Calculated properties

hexagonal ZrSiC2 (space group P63mc, #186); PBEsol; electron effective mass: 0.45 m0
SnGeSe2 (space group Pmc21), -0.5% biaxial strain in the (001) plane; LDA (remark: doubtful); electron effective mass: 0.18 m0
KYO2 (space group R-3m); PBE; electron effective mass: 0.71 m0
rhombohedral Zr3Si3N8 (space group R-3m, #166), uniaxially strained by +0.5% along [11-20]; PBEsol; electron effective mass: 0.50 m0
trigonal Sn3S4Se2 (space group P-3m1, #164), biaxially strained by -0.75% in the (0001) plane; PBE+D3(BJ); electron effective mass: 0.36 m0
orthorhombic Pb2ZrSnO6 (space group Amm2, #38), biaxially strained by -1% in the (100) plane; r2SCAN; electron effective mass: 0.46 m0
monoclinic InGaAl4N6 (space group Cm, #8), biaxially strained by -1.6% in the (100) plane; PBEsol; electron effective mass: 0.26 m0
orthorhombic GeSi3 (space group Pmm2, #25), at p = 1 GPa; LDA (remark: doubtful); electron effective mass: 0.33 m0
monoclinic Mg4SSeTe2 (space group Pm, #6), at p = 1.5 GPa; PBE; electron effective mass: 0.21 m0
rhombohedral CrGaO3 (space group R32, #155); PBE; electron effective mass: 3.00 m0
AgLaO2 (space group R-3m); PBE; electron effective mass: 0.39 m0
monoclinic SnWO5 (space group Pm, #6), under +3% shear between [001] and [010]; PBEsol (remark: doubtful: the cells may differ in a second way, such as a distortion that only some of them made, so their differences needn't come from the stated change); electron effective mass: 0.55 m0
hexagonal carbon dioxide (space group P6222, #180); r2SCAN; electron effective mass: 1.23 m0
Mg2SnGeO6 (space group R3); PBEsol; electron effective mass: 0.31 m0
orthorhombic Ba3Ti2SnO9 (space group Cmmm, #65); PBE; electron effective mass: 2.43 m0
orthorhombic CaHf2O5 (space group Cmcm, #63); r2SCAN; electron effective mass: 0.80 m0